Computed values

Within r2SCAN, Zn$_2$SnTeSe$_3$ (No. 8) is found to have a mean atomic volume of 27.3 Å^3/atom.
RhNiHg$_2$ (No. 123) was studied in PBEsol, where its mean atomic volume equals 15.7 Å^3/atom.
Within optB88-vdW, cobalt phosphosulfide (CoPS) (No. 31) (-1% axial strain in the [100] direction) is found to have a mean atomic volume of 13.7 Å^3/atom.
Au$_2$SbTe (No. 38) was studied in MACE-MPA-0 (machine-learned potential), where its mean atomic volume equals 25.5 Å^3/atom.